Simulation summary

r2SCAN+D3(BJ) run on Cu2ZnCdGa2S6 [P1], -2.4% biaxial strain in the (001) plane finished: calculated VBM–CBM gap = 0.92 eV
rev-vdW-DF2 run on CdI2-type SiS2 [P-3m1], +6.75% shear strain between [0001] and [1-100] finished: calculated VBM–CBM gap = 1.25 eV
PBEsol run on BiCu2Ba2As [#51] finished: calculated VBM–CBM gap = 0.00 eV
PBEsol run on Au5Mg5SrBa [#47] finished: calculated VBM–CBM gap = 0.00 eV